Computed values

| Crystal | Symmetry | Case | Theory | Remark | Result | measured |
|---|---|---|---|---|---|---|
| LaFe₄P₁₂ (lanthanum iron phosphide) | Im3̄, #204 | (001) in-plane biaxial strain of +0.5% | DFT (PBEsol) | doubtful | D(E) averaged from about 0.4 eV below to about 0.4 eV above E_F 0.293 states/eV per atom | - |
| Fe3O4 | Fd-3m | -1.6% biaxial strain in the (110) plane | DFT (PBEsol) | not the ground state | D(E) averaged from about 0.4 eV below to about 0.4 eV above E_F 0.860 states/eV per atom; DOS spin polarization near E_F -91.12 %; largest atomic spin magnetic moment 3.352 μB; E(ε) − E(0) 2.298 meV atom⁻¹; ⟨σ_∥⟩ (tension positive) -2.863 GPa | unstrained Fe3O4 (Fd-3m): ordered moment 3.6 μB (single crystal, for Fe, 298 K, B (octahedral) site, possibly 1.2% Ti, room temperature uncertain) |
| Hg₂GeSe₄ | Aem2, #39 | - | DFT-LDA | - | D(E) averaged from about 0.4 eV below to about 0.4 eV above E_F 0.112 states/eV per atom; relative energy E_rel (reference: I4̄ ordering) 55.92 meV atom⁻¹ | - |
| pyrite-type PdAs₂ | - | - | DFT (r2SCAN) | - | D(E) averaged from about 0.4 eV below to about 0.4 eV above E_F 0.203 states/eV per atom | - |
| Ge₈Si₇C | Cm, #8 | - | DFT (PBEsol) | - | D(E) averaged from about 0.4 eV below to about 0.4 eV above E_F 0.080 states/eV per atom | - |
| Ti8Si5Ge3 | P2/m | +3% uniaxial strain along [001], other dimensions held | DFT (r2SCAN) | - | D(E) averaged from about 0.4 eV below to about 0.4 eV above E_F 0.519 states/eV per atom | - |
| Zr₂WMo₃N₆ (zirconium tungsten molybdenum nitride) | P3m1, #156 | (112̄0) in-plane biaxial strain of +1% | DFT (r2SCAN) | - | D(E) averaged from about 0.4 eV below to about 0.4 eV above E_F 0.372 states/eV per atom; E(ε) − E(0) 4.183 meV atom⁻¹; ⟨σ_∥⟩ (tension positive) 6.515 GPa | - |
| Mo-Al compound MoAl₅ | P6₃22, #182 | +2% strain applied along the [0001] axis | optB86b-vdW | - | D(E) averaged from about 0.4 eV below to about 0.4 eV above E_F 0.209 states/eV per atom; E(ε) − E(0) 4.586 meV atom⁻¹; stress along the uniaxial loading direction (positive for tension) 4.701 GPa | - |
| Bi2Se | P-3m1 | - | r2SCAN+D4 | - | D(E) averaged from about 0.4 eV below to about 0.4 eV above E_F 0.463 states/eV per atom | - |
| TiPtSi2 | Pmmm | -3.6% uniaxial strain along [010], other dimensions held | DFT (PBE) | - | D(E) averaged from about 0.4 eV below to about 0.4 eV above E_F 0.541 states/eV per atom | - |
| Hf₂Zr₃VN₆ (hafnium zirconium vanadium nitride) | C2, #5 | -3% strain applied along the [010] axis | DFT (r2SCAN) | - | D(E) averaged from about 0.4 eV below to about 0.4 eV above E_F 0.361 states/eV per atom; E(ε) − E(0) 11.33 meV atom⁻¹; stress along the uniaxial loading direction (positive for tension) -10.89 GPa | - |
| HfMoCN | Pm, #6 | - | DFT (PBE) | - | D(E) averaged from about 0.4 eV below to about 0.4 eV above E_F 0.350 states/eV per atom | - |
| NbW2MoSi8 | P2/m | - | SCAN | - | D(E) averaged from about 0.4 eV below to about 0.4 eV above E_F 0.223 states/eV per atom | - |
| MnPtSb (manganese platinum antimonide) | F4̄3m, #216 | - | SCAN | doubtful | D(E) averaged from about 0.4 eV below to about 0.4 eV above E_F 0.313 states/eV per atom | - |
| Pb₃SnRu₂O₉ (lead tin ruthenium oxide) | P4/mmm, #123 | ε_biax = +2% in the (100) plane, all other strains zero | DFT (PBEsol) | - | D(E) averaged from about 0.4 eV below to about 0.4 eV above E_F 0.378 states/eV per atom; DOS spin polarization near E_F -15.88 %; largest atomic spin magnetic moment 1.023 μB; E(ε) − E(0) 12.37 meV atom⁻¹; ⟨σ_∥⟩ (tension positive) 7.449 GPa | - |
| Ni₉Al₂Ge (nickel aluminum germanide) | P4/mmm, #123 | ε_biax = +2.25% in the (100) plane, all other strains zero | DFT (r2SCAN) | doubtful | D(E) averaged from about 0.4 eV below to about 0.4 eV above E_F 0.616 states/eV per atom; DOS spin polarization near E_F -45.66 % | - |